DFT results

Formula  Space group  Case  Theory  Remark  E_surf [J/m2]
(210) orthorhombic CaTi₂SnO₆ surface  Pmn2₁  -  r²SCAN  -  0.79
(112̄3) hexagonal CsTlO₂ surface  P6₃/mmc  -  r²SCAN  -  0.30
(111) monoclinic La₃U₂O₁₀ surface  C2/m  -  r²SCAN  may be polar  0.62
(021) monoclinic ScRh₁₆Pt₇ surface  Cm  -  r²SCAN  -  2.38
La3Cu4Ge4  Immm  (103) surface  r²SCAN  -  1.25
Lu3Pt5  P-62m  (11-21) surface  r²SCAN  -  1.43
Y3FeGe3  C2/m  (20-1) surface  r²SCAN  -  0.98
(021) orthorhombic ErSiH surface  Cmcm  -  r²SCAN  -  1.07
(131̄) monoclinic Ta₁₁PdSi₂₄ surface  C2  -  r²SCAN  -  2.06
CuAuSn  I4/mmm  (110) surface  r²SCAN  -  0.77
(112̄1) trigonal ordered HgSe₀.₂S₀.₈ surface  P3m1  -  r2SCAN+rVV10  -  0.33
Zr3O  R-3c  (0001) surface  r2SCAN+rVV10  -  2.17
Pt3Sn2Sb4  Pm  (001) surface  r²SCAN  -  0.90
(0001) hexagonal Ti₃RhC₂ surface  P6₃/mmc  -  r²SCAN  -  2.25
(211) cubic La₃Au₃Bi₄ surface  I4̄3d  -  r²SCAN  may be polar  0.85
Ba2Hf2Ta13O32  R-3  (0001) surface  r²SCAN  -  1.19
(203̄) monoclinic Sn₅Te₇ surface  C2/m  -  r2SCAN+rVV10  -  0.31
(012) monoclinic ordered LiTe₀.₅S₁.₅ surface  P2₁/c  -  r2SCAN+rVV10  -  0.35
(011̄5) rhombohedral ordered DySe₀.₅S₀.₅ surface  R3m  -  r2SCAN+rVV10  -  1.08
(210) cubic TiNbTc₂ surface  Fm3̄m  -  r2SCAN+rVV10  -  3.47
(110) triclinic ordered AgGa₀.₉₃₇₅Al₀.₀₆₂₅Se₁.₅S₀.₅ surface  P1  -  r²SCAN  -  0.41
C40 NbSi2  P6222  (10-13) surface  r²SCAN  -  2.28
(112̄0) trigonal Mn₂Fe₃Al₄ surface  P3̄m1  -  r²SCAN  -  1.77
(100) orthorhombic calcium diselenite surface  Pbca  -  r²SCAN  -  0.44
(111) triclinic Pb₁₆MnZr₁₅O₄₈ surface  P1  -  r²SCAN  may be polar  1.04
(110) tetragonal SrCdAl₃ surface  I4mm  -  r²SCAN  -  0.96
(100) tetragonal InAs₂Te surface  P4/mmm  -  r2SCAN+rVV10  perhaps lowered by a distortion  0.19
(111) CrB-type niobium monoboride surface  -  -  r²SCAN  -  3.14
(110) tetragonal Ag₁₆Ga₇SbB₈S₃₂ surface  I4̄  -  r²SCAN  -  0.26
Ga16Al15BAs32  I-42m  (211) surface  r²SCAN  -  0.94
(510) monoclinic Ti₃Pt₇ surface  C2/m  -  r²SCAN  -  1.82
(0001) rhombohedral Li₃AgSn surface  R3m  -  r2SCAN+rVV10  -  0.68